First-principles data

Q: What does r2SCAN meta-GGA give for yttrium oxyorthogermanate (C2/c, #15) (temperature: 300)?
A: The lattice thermal conductivity κL in the c direction at 300 K from the phonon BTE with the r2SCAN functional is 3.05 W/m-K and the lattice thermal conductivity enhancement on isotopic purification at 300 K (r2SCAN) is 0.17 %.

Task: estimate the HSE06 hybrid DFT result for Na4S5Zn3 (Pnma, #62).
Answer: calculated minimum direct energy gap 3.21 eV